- In3AsTe3 (Cm), (010) surface: r2SCAN+rVV10 electron affinity (semilocal DFT) 4.83 eV, ionisation potential from a semi-local functional 4.94 eV
- MgZn$_2$S$_3$ (Cmc2$_1$), (100) surface: r2SCAN+rVV10 electron affinity (semilocal DFT) 3.44 eV, ionisation potential from a semi-local functional 6.68 eV
- half-Heusler ZrPdSn, (111) surface: r2SCAN+rVV10 (remark: edges about 0.4 eV deeper on a face of like energy) electron affinity (semilocal DFT) 3.52 eV, ionisation potential from a semi-local functional 4.08 eV
- GaAlO$_3$ (R32), (0001) surface: r2SCAN+rVV10 (remark: from the mean of two faces 0.3 eV apart) electron affinity (semilocal DFT) 1.84 eV, ionisation potential from a semi-local functional 6.83 eV